Computed values

## Br at the Mo Σ3 (111) symmetric tilt GB with [1-10] tilt axis (bcc), substituting for Mo 0.8 Å from the boundary plane, one solute atom per 0.69 nm²
r2SCAN meta-GGA results
remark: this method missed its lab check; the solute relaxes over 1 Å off that site
E_seg relative to a substitutional site in bulk Mo (negative if bound): -1.45 eV